Simulation summary

Calculations on indium nitride (+2.4% [0001] uniaxial strain) with PBEsol yield an average transverse strain of -0.627 %. With PBE+D3(BJ), we obtain for rhombohedral BiSb3Te6 in No. 160 (-2.4% [1-100] uniaxial strain) an average transverse strain of 0.806 %. Calculations on tetragonal ordered Hg0.5Zn0.5Te in No. 115 (-4.5% [001] uniaxial strain) with PBE yield an average transverse strain of 1.759 %. With PBE, we obtain for Cs4SnPI3 in P-6m2 (+0.5% uniaxial strain along [0001]) an average transverse strain of -0.163 %. Calculations on trigonal Cl6InLiTl2 in No. 164 (-1% [0001] uniaxial strain) with PBE yield an average transverse strain of 0.003 %. With PBEsol, we obtain for tetragonal NbO4V in No. 109 (-3% [001] uniaxial strain) an average transverse strain of 0.891 %. With PBE, we obtain for ScInN2 in P4/mmm (+2.4% uniaxial strain along [110]) an average transverse strain of -0.650 %. With PBE, we obtain for CoAg in P-6m2 (-1% uniaxial strain along [11-20]) an average transverse strain of 0.321 %. With PBEsol, we obtain for rhombohedral CHf2N in No. 166 (+0.75% [0001] uniaxial strain) an average transverse strain of -0.171 %. Calculations on famatinite-type AsCu3Se4 (+0.75% [001] uniaxial strain) with PBEsol yield an average transverse strain of -0.302 %. With PBEsol, we obtain for rhombohedral lithium hexachloroniobate in No. 148 (-0.8% [0001] uniaxial strain) an average transverse strain of 0.240 %. With PBE+D3(BJ), we obtain for trigonal GeS5Se5Sn4 in No. 156 (-3% [11-20] uniaxial strain) an average transverse strain of 1.014 %. With PBEsol, we obtain for tetragonal Al4CuRh in No. 97 (+2% [001] uniaxial strain) an average transverse strain of -0.535 %. Calculations on SnGe5Si2 in P3m1 (-1.5% uniaxial strain along [0001]) with r2SCAN yield an average transverse strain of 0.231 %. Calculations on trigonal Se in P3221 (-1.5% uniaxial strain along [11-20]) with PBE+D3(BJ) yield an average transverse strain of 0.346 %. With PBEsol, we obtain for orthorhombic Ca2Cu in No. 62 (+3.6% [100] uniaxial strain) (remark: doubtful) an average transverse strain of -1.067 %. Calculations on rhombohedral alumina in No. 160 (-2.4% [0001] uniaxial strain) with PBEsol yield an average transverse strain of 0.440 %. With r2SCAN, we obtain for AgCuIn4 in I422 (+2% uniaxial strain along [001]) an average transverse strain of -0.765 %. Calculations on TiSSe in P-3m1 (+1% uniaxial strain along [1-100]) with PBE+D3(BJ) yield an average transverse strain of -0.186 %. With r2SCAN, we obtain for rhombohedral CHfNNb in No. 160 (+1.5% [1-100] uniaxial strain) an average transverse strain of -0.358 %. With PBEsol, we obtain for tetragonal AgLaO7Ta2 in No. 119 (-3% [110] uniaxial strain) an average transverse strain of 1.131 %. With PBEsol, we obtain for Mg2SSe in P-4m2 (+1% uniaxial strain along [110]) an average transverse strain of -0.418 %. With r2SCAN, we obtain for Pd4Se in P-421c (+1% uniaxial strain along [001]) an average transverse strain of -0.404 %. Calculations on trigonal potassium hexafluorogermanate (+1% [0001] uniaxial strain) with PBEsol yield an average transverse strain of -0.159 %.